First-principles data

According to r2SCAN, triclinic Pa2GeO6 in P-1 has an elongation of the equilibrium crystal shape of 1.23, a flatness of the Wulff polyhedron of 11.51 and a surface area fraction of the dominant form on the equilibrium crystal shape of 86 %. At the r2SCAN level, MgZn2-type ErRe2 shows an elongation of the equilibrium crystal shape of 1.04, a flatness of the Wulff polyhedron of 1, a surface area fraction of the dominant form on the equilibrium crystal shape of 30 %, a weighted surface energy of the Wulff shape of 2.48 J m⁻² and an equilibrium morphology sphericity of 0.97. According to r2SCAN+rVV10, PdO2 in Pnnm has an elongation of the equilibrium crystal shape of 1.33, a flatness of the Wulff polyhedron of 1.02, a surface area fraction of the dominant form on the equilibrium crystal shape of 42 %, a weighted surface energy of the Wulff shape of 1.78 J m⁻², a formation energy of a 5-nanometer particle of -0.354 eV atom⁻¹ and an equilibrium morphology sphericity of 0.91. According to r2SCAN, monoclinic HfO2 in P21/c has an elongation of the equilibrium crystal shape of 1.05, a flatness of the Wulff polyhedron of 1.12, a surface area fraction of the dominant form on the equilibrium crystal shape of 48 %, a weighted surface energy of the Wulff shape of 1.40 J m⁻², a formation energy of a 5-nanometer particle of -3.666 eV atom⁻¹ and an equilibrium morphology sphericity of 0.89.